{"formula": "Mn8V", "sg": "#139", "xc": "PET-OMat-S (machine-learned potential)", "remark": "without LO-TO splitting", "highest optical phonon frequency at Γ [cm^-1]": 273}
{"formula": "Hf3O5", "sg": "#15", "xc": "MACE-MPA-0 (machine-learned potential)", "remark": "without LO-TO splitting", "highest optical phonon frequency at Γ [cm^-1]": 490}
{"formula": "Cs2O", "case": "free-standing 2D crystal", "xc": "CHGNet 0.3.0+D3(BJ) (machine-learned potential)", "remark": "without LO-TO splitting", "highest optical phonon frequency at Γ [cm^-1]": 272}
{"formula": "CsCoS2", "sg": "R3m", "xc": "HSE06", "remark": "without LO-TO splitting", "highest optical phonon frequency at Γ [cm^-1]": 366}
{"formula": "Pb4SeTe4Zn", "sg": "#139", "xc": "SevenNet-l3i5 (machine-learned potential)", "remark": "without LO-TO splitting", "highest optical phonon frequency at Γ [cm^-1]": 228}
{"formula": "Co2NiZr2", "sg": "#71", "xc": "MACE-MPA-0 (machine-learned potential)", "remark": "without LO-TO splitting", "highest optical phonon frequency at Γ [cm^-1]": 232}
{"formula": "Co3MnNi3Pt", "sg": "#38", "xc": "PET-OMat-S (machine-learned potential)", "remark": "without LO-TO splitting", "highest optical phonon frequency at Γ [cm^-1]": 259}
{"formula": "Cd5HgS3Te3", "sg": "#8", "xc": "PET-MAD-S 1.6 (machine-learned potential)", "remark": "without LO-TO splitting", "highest optical phonon frequency at Γ [cm^-1]": 275}
{"formula": "Mg3O6Sc2", "sg": "#160", "xc": "SevenNet-l3i5 (machine-learned potential)", "remark": "without LO-TO splitting", "highest optical phonon frequency at Γ [cm^-1]": 656}
{"formula": "EuNiPb3", "sg": "#107", "xc": "PET-OMat-S (machine-learned potential)", "remark": "without LO-TO splitting", "highest optical phonon frequency at Γ [cm^-1]": 185}
{"formula": "Co2NiSn", "sg": "#123", "xc": "HSE06", "remark": "without LO-TO splitting", "highest optical phonon frequency at Γ [cm^-1]": 255}
{"formula": "FePtPdNi", "sg": "I-4m2", "xc": "EAM (force field)", "remark": "without LO-TO splitting", "highest optical phonon frequency at Γ [cm^-1]": 255}
{"formula": "Fe2CoNi", "sg": "P4/mmm", "xc": "SevenNet-0 (machine-learned potential)", "remark": "without LO-TO splitting", "highest optical phonon frequency at Γ [cm^-1]": 268}
{"formula": "Ba6GeO2Si", "sg": "#123", "xc": "PBEsol", "remark": "without LO-TO splitting", "highest optical phonon frequency at Γ [cm^-1]": 315}
{"formula": "CSi8Sn", "sg": "#160", "xc": "PET-OMat-S (machine-learned potential)", "remark": "without LO-TO splitting", "highest optical phonon frequency at Γ [cm^-1]": 725}
{"formula": "zinc-blende PoZn", "xc": "HSE06", "remark": "without LO-TO splitting", "highest optical phonon frequency at Γ [cm^-1]": 155}
{"formula": "AgF2H", "sg": "R-3m", "xc": "PBEsol", "remark": "without LO-TO splitting", "highest optical phonon frequency at Γ [cm^-1]": 1578}
{"formula": "AsO6SrV", "sg": "#149", "xc": "PET-MAD-S 1.6 (machine-learned potential)", "remark": "without LO-TO splitting", "highest optical phonon frequency at Γ [cm^-1]": 730}
{"formula": "IrCo2Pd2", "sg": "P4/n", "xc": "MACE-MPA-0 (machine-learned potential)", "remark": "without LO-TO splitting", "highest optical phonon frequency at Γ [cm^-1]": 208}
{"formula": "Co2GeNi2Si", "sg": "#99", "xc": "PBEsol", "remark": "without LO-TO splitting", "highest optical phonon frequency at Γ [cm^-1]": 442}
{"formula": "Sr2CN2H2", "sg": "#164", "xc": "PBEsol", "remark": "without LO-TO splitting", "highest optical phonon frequency at Γ [cm^-1]": 2100}
{"formula": "Mn2Ni3Pt2V3", "sg": "#123", "xc": "PET-OMat-S (machine-learned potential)", "remark": "without LO-TO splitting", "highest optical phonon frequency at Γ [cm^-1]": 274}
{"formula": "F6InRh", "sg": "#148", "xc": "PET-MAD-S 1.6 (machine-learned potential)", "remark": "without LO-TO splitting", "highest optical phonon frequency at Γ [cm^-1]": 588}
{"formula": "Fe2PtTi3", "sg": "#123", "xc": "EAM (force field)", "remark": "doubtful: it relaxed to a cell whose proportions differ from the given one's by over 8%; without LO-TO splitting", "highest optical phonon frequency at Γ [cm^-1]": 259}
{"formula": "MoPtTi", "sg": "#65", "xc": "PBEsol", "remark": "without LO-TO splitting", "highest optical phonon frequency at Γ [cm^-1]": 290}
{"formula": "Al2SeTe", "sg": "#187", "xc": "vdW-DF2", "remark": "without LO-TO splitting", "highest optical phonon frequency at Γ [cm^-1]": 418}
{"formula": "Co2NbRu2W", "sg": "#44", "xc": "SevenNet-0 (machine-learned potential)", "remark": "without LO-TO splitting", "highest optical phonon frequency at Γ [cm^-1]": 267}
{"formula": "Cu8Ir", "sg": "#139", "xc": "SevenNet-l3i5 (machine-learned potential)", "remark": "without LO-TO splitting", "highest optical phonon frequency at Γ [cm^-1]": 244}
{"formula": "NiRh2Sr2", "sg": "#71", "xc": "PET-OMat-S (machine-learned potential)", "remark": "without LO-TO splitting", "highest optical phonon frequency at Γ [cm^-1]": 206}
{"formula": "NaAlSi", "sg": "P4/nmm", "case": "+1% biaxial strain in the (001) plane", "xc": "PBEsol", "remark": "without LO-TO splitting", "highest optical phonon frequency at Γ [cm^-1]": 392}
{"formula": "Ba2SrTa2O8", "sg": "R-3m", "xc": "PET-OMat-S+D3(BJ) (machine-learned potential)", "remark": "without LO-TO splitting", "highest optical phonon frequency at Γ [cm^-1]": 879}
{"formula": "C6H14O5", "sg": "#5", "case": "at 3 GPa", "xc": "PET-OMat-S+D3(BJ) (machine-learned potential)", "remark": "without LO-TO splitting", "highest optical phonon frequency at Γ [cm^-1]": 3112}